DFT results

MgZnCo4S8 (space group F-43m) was studied in r²SCAN, where its static k value equals 12.4.
CrAgP₂Se₆ (space group C2, #5) was studied in r2SCAN+rVV10 and PBEsol+U, where its static k value equals 14.5.
Ca₉O₂F₁₄ (space group P-3, #147) was studied in r²SCAN, where its static k value equals 7.5.
Within r²SCAN, MgCN₂ (space group P6₃/mmc, #194) is found to have a static k value of 8.1.